Compound  Space group  Case  Method  Remark  Vacuum work function [eV]  expt.
V4Mo3  R-3m  (0001) surface, 12.4 Å film  r2SCAN+SOC  -  3.89  -
Ti2TaRu3  Cmmm  (010) surface, 13.0 Å film  DFT (PBEsol)  -  4.61  -
L12 Ag3In  -  (3 1 1) surface plane, t_film = 3.7 Å  WC  -  4.08  -
Sc4GeTe4  C2/m  (110) surface, 15.1 Å film  DFT (PBEsol)  -  4.34  -
Ga3Bi  P63/mmc  (10-10) surface plane, t_film = 17.1 Å  DFT (PBEsol)  -  4.10  -
Ta2MoO6  P42/mnm  (0 0 1) surface plane, t_film = 8.5 Å  r2SCAN+rVV10  -  3.56  -
Nb5Al3  I4/mcm  (1 0 1) surface plane, t_film = 11.3 Å  vdW-DF3-opt2  -  4.30  -
ε1-copper germanide  Pmmn  (0 0 1) surface plane, t_film = 13.5 Å  r2SCAN+SOC  -  4.60  Cu3Ge (Pmmn): work function 4.47 eV (epitaxial film on sapphire, average value, Kelvin probe force microscopy)
Co2GaGe  Fm-3m  (1 1 0) surface plane, t_film = 8.1 Å  DFT-LDA  -  4.89  -
La3Pt3Ni  Imm2  (1 0 0) surface plane, t_film = 10.1 Å  DFT (PBEsol)  -  3.39  -
Ca2Pd6Ge3  P-62m  (10-10) surface, 12.6 Å film  WC  -  3.38  -
W2S3Te  -  W-site Ta (next to 5 S and 1 Te) in a sheet, 1 out of 12  HSE06 hybrid DFT  doubtful: the k-mesh, or the interpolation on it, may be too coarse  5.80  -